DFT results

Within r2SCAN, the (12-32) face of rhombohedral PrAlO3 is found to have a surface energy of 1.7 J/m².

The (201) face of intermetallic MgAg6Sn (space group P4/mmm, #123) was studied in r2SCAN, where its surface energy equals 0.8 J/m².

The (10-14) face of ordered GeTe0.5Se0.5 (space group R-3m, #166) was studied in r2SCAN, where its surface energy equals 0.1 J/m².

The (021) face of thorium osmium telluride Th3OsTe2 (space group C2/m, #12) was studied in r2SCAN, where its surface energy equals 0.9 J/m².

The (11-1) surface of Mg2Sn2As3P (space group C2) was studied in r2SCAN, where its surface energy equals 0.7 J/m².

The (101) face of AgCuCdSiTe4 (space group I-4, #82) was studied in r2SCAN+rVV10, where its surface energy equals 0.5 J/m².

The (10-2) face of Sc6CAs2 (space group P21/c, #14) was studied in r2SCAN, where its surface energy equals 1.3 J/m².

The (21-3) face of platinum silicide Pt6Si5 (space group P21/m, #11) was studied in r2SCAN, where its surface energy equals 1.6 J/m².